First-principles data

When Ir(111) with 25% of its top-layer atoms replaced by Pt is calculated with RPBE (remark: the added element's arrangement is assumed), the vacuum work function is 5.31 eV.

When Mo1 Si2 (101) (I4/mmm) (outer planes as cut: Si/Si/Mo/Si at depths of 0.0/1.0/2.0/3.0 Å, axes: 3.2 × 3.2 × 7.9 Å) is calculated with rev-vdW-DF2 (remark: not checked against measurements), the vacuum work function is 5.75 eV. Measurements on Mo1 Si2 (I4/mmm) find a work function of 4.5 eV.

When Al3 Zr1 (103) (I4/mmm) (outer planes as cut: Zr/Al/Al/Al at depths of 0.0/0.4/0.8/1.2 Å, axes: 4.0 × 4.0 × 17.3 Å) is calculated with optB88-vdW//rev-vdW-DF2 (remark: not checked against measurements), the vacuum work function is 3.80 eV. As measured, Al3 Zr1 (phase not stated) has a work function of 3.31 eV (1400 K, approximate).

We ran RPBE//rev-vdW-DF2 on Si1 Ti1 (101) (Pnma) (outer planes as cut: Ti/TiSi/Si/Si at depths of 0.0/1.0/1.4/2.2 Å, axes: 6.5 × 3.6 × 5.0 Å) (remark: not checked against measurements) and found that its vacuum work function is 2.95 eV.

When Si2 V1 (10-13) (P6₂22) (outer planes as cut: Si2/Si/V2/Si at depths of 0.0/0.3/0.6/1.0 Å) is calculated with r2SCAN+rVV10//rev-vdW-DF2 (remark: not checked against measurements), the vacuum work function is 4.93 eV. Measurements on Si2 V1 (P6222) find a work function of 3.2 eV (298 K).

We ran RPBE on Mo(110) under 3% of biaxial compression and found that its vacuum work function is 4.56 eV.

When Al2 Cu1 (211) (I4/mcm) (outer planes as cut: Al/Cu/Cu/Al at depths of 0.0/0.2/1.4/1.6 Å, axes: 6.0 × 6.0 × 4.9 Å) is calculated with rev-vdW-DF2 (remark: not checked against measurements; the surface reconstructs far from this termination), the vacuum work function is 4.59 eV.

When Al3 Ni2 (11-20) (P-3m1) (axes: 4.0 × 4.0 × 4.9 Å) is calculated with rev-vdW-DF2 (remark: not checked against measurements), the vacuum work function is 4.86 eV.

When Ta (110) (Im-3m) (unreconstructed surface) is calculated with LDA on rescaled PBEsol geometries (remark: not checked against measurements), the vacuum work function is 4.99 eV. When the (110) surface of Ta (Im-3m) is measured, the work function is 4.8 eV (single crystal, (110) face, linear temperature fit extrapolated to 0 K, thermionic emission).

We ran RPBE//rev-vdW-DF2 on Si2 Zr1 (010) (Cmcm) (outer planes as cut: Si/Si/Zr/Si2 at depths of 0.0/1.6/2.3/4.5 Å, axes: 3.7 × 14.8 × 3.7 Å) (remark: not checked against measurements) and found that its vacuum work function is 5.05 eV. As measured, Si2 Zr1 (Cmcm) has a work function of 3.95 eV.

We ran RPBE//rev-vdW-DF2 on the (110) surface of PdAl (P213) (outer planes as cut: Pd/Pd/AlPd/Al at depths of 0.0/0.3/1.0/1.7 Å) (remark: not checked against measurements) and found that its vacuum work function is 4.30 eV.

When the (201) surface of NiSi (Pnma) (outer planes as cut: Ni/Si/Si/Ni at depths of 0.0/0.4/0.6/1.0 Å, axes: 5.2 × 3.4 × 5.6 Å) is calculated with optB88-vdW//rev-vdW-DF2 (remark: not checked against measurements), the vacuum work function is 4.96 eV. In experiments on NiSi (Pnma), the work function is 4.84 eV (approximate value).

We ran r2SCAN+rVV10//rev-vdW-DF2 on Al1 Ir1 (211) (Pm-3m) (remark: not checked against measurements) and found that its vacuum work function is 4.68 eV.

When Si2 W1 (210) (C11b structure, unreconstructed, vicinal to (110)) is calculated with RPBE on rescaled PBEsol geometries (remark: not checked against measurements), the vacuum work function is 4.52 eV.

We ran r2SCAN+rVV10//rev-vdW-DF2 on Si2 Ta1 (10-10) (P6₄22) (outer planes as cut: Si/Ta2/Si/Si2 at depths of 0.0/0.8/1.5/2.2 Å) (remark: not checked against measurements) and found that its vacuum work function is 4.48 eV. When Si2 Ta1 (P6222) is measured, the work function is 4.71 eV (298 K).

We ran r²SCAN on Si2 Ti1 (110) (Fddd) (C54 structure, axes b < a < c, 16.5 Å slab, relaxed in the 1×1 cell, cut between atomic planes 0.72 Å apart, with Si outermost on both sides) (remark: r2SCAN probably overstates the clean faces' magnetism) and found that its vacuum work function is 4.36 eV. When Si2 Ti1 (Fddd) is measured, the work function is 4 eV (approximate mid-value of reported values).

We ran rev-vdW-DF2 on Co1 Si1 (110) (P2₁3) (outer planes as cut: CoSi/Co/Co/CoSi at depths of 0.0/0.7/0.9/1.6 Å) (remark: not checked against measurements) and found that its vacuum work function is 4.80 eV. In experiments on Co1 Si1 (P213), the work function is 4.87 eV (polycrystal).

When Mo5 Si3 (101) (I4/mcm) (outer planes as cut: Mo/MoSi/Mo/Si at depths of 0.0/0.1/0.2/0.5 Å, axes: 9.7 × 9.7 × 4.9 Å) is calculated with r2SCAN+rVV10//rev-vdW-DF2 (remark: not checked against measurements), the vacuum work function is 4.19 eV.

We ran RPBE on 2 ML of pseudomorphic Ir on Rh(111) (remark: the added element's arrangement is assumed) and found that its vacuum work function is 5.35 eV.

We ran rev-vdW-DF2 on Si3 Ti5 (10-10) (P6₃/mcm) (outer planes as cut: Ti2/Si2/Si2/Ti2 at depths of 0.0/0.4/1.8/2.1 Å) (remark: not checked against measurements) and found that its vacuum work function is 4.07 eV. When Si3 Ti5 (P63/mcm) is measured, the work function is 3.71 eV.

We ran r2SCAN+rVV10 on Ru(0001) with Co in a quarter of its top layer (remark: the added element's arrangement is assumed) and found that its vacuum work function is 4.99 eV.

When the (100) surface of Rh2Si (Pnma) (outer planes as cut: Rh/Rh/Rh/Rh at depths of 0.0/0.7/1.0/1.7 Å, axes: 5.5 × 3.9 × 7.4 Å) is calculated with r2SCAN+rVV10//rev-vdW-DF2 (remark: not checked against measurements), the vacuum work function is 4.34 eV.

We ran rev-vdW-DF2 on the (10-10) surface of NbSi2 (P6422) (outer planes as cut: Nb2/Si/Si2/Nb at depths of 0.0/0.8/1.4/2.1 Å) (remark: not checked against measurements) and found that its vacuum work function is 3.90 eV. In the lab, NbSi2 (P6222) shows a work function of 4.18 eV (298 K).

When Al3 V1 (101) (I4/mmm) (outer planes as cut: Al/Al/Al/V at depths of 0.0/0.9/1.7/2.6 Å, axes: 3.8 × 3.8 × 8.3 Å) is calculated with RPBE//rev-vdW-DF2 (remark: not checked against measurements), the vacuum work function is 4.51 eV.